Computed values

formula	case	method	remark	quadrupole coupling C_Q of ⁶⁷Zn [MHz]
underdense amorphous InGaZnO₄ of density 4.75 g/cm³	Zn atom (bonded to 4 O at 1.89 to 2.48 Å), quenched, defect-free, sample ID 6	LAK on r2SCAN geometries	such values missed their lab check; a learned potential made the glass	42.6